Simulation summary

- Ta2S (Pbcm), (001)-oriented surface, terminated by half a layer of S, with Ta beneath: r2SCAN isotropic surface stress f (tensile positive) 1.4 N/m
- BaAg2GeSe4 (I222), Al substitutional on Ge: HSE06 (0/-1) level relative to the valence band maximum 0.04 eV, (0/-1) level's depth below the conduction band minimum 0.89 eV
- NbReSi (Ima2), (110)-oriented surface, Re-terminated, with Nb and ReSi beneath and, on the other side, Nb-terminated, with ReSi beneath: r2SCAN mean specific surface energy 2.66 J m-2, mean surface stress (fxx + fyy)/2 (tension positive) 0.2 N/m
- A15 V3Ir, (111)-oriented surface, terminated by 3 V, with Ir beneath and, on the other side, Ir-terminated, with 3 V beneath: r2SCAN mean specific surface energy 3.43 J m-2, mean surface stress (fxx + fyy)/2 (tension positive) 2.9 N/m